DFT results

1. wurtzite MgSe (P63mc), Cl substituting for Se, 1 in 18: r²SCAN substitution energy 1.75 eV
2. ScAg2ZnF7 (Imm2), Cu substituting for Zn, 1 in 4: HSE06 calculated widest gap near the Fermi level 4.023 eV, calculated gap between filled and empty levels 4.023 eV, net spin moment of the cell 1 μB, largest spin moment on one atom 0.848 μB
3. NiAu4Zn3 (P4/mmm): HISS density of states within about 0.4 eV of the Fermi level 0.249 states/eV per atom
4. Ta5Pt (Cmmm): GGA-PBEsol elastic Debye temperature 269.0 K
5. Si11C (P-4m2), P incorporated on the Si sublattice (P_Si) (site 4 of 6), 1 of 44 replaced: GGA-PBEsol density of states within about 0.4 eV of the Fermi level 0.131 states/eV per atom
6. SrPdIn4 (100) (P21/m), thickness t = 4.4 Å: HSE06 density of states within about 0.2 eV of the Fermi level 0.490 states/eV per atom
7. Ni2AuZn (100) (Pmmn), thickness t = 6.4 Å: LDA (remark: doubtful) work function 5.03 eV
8. NaAcPb2S4 (I4/mmm): HSE06 calculated smallest direct gap 1.423 eV, hole mass (harmonic mean over directions) 0.164 m_e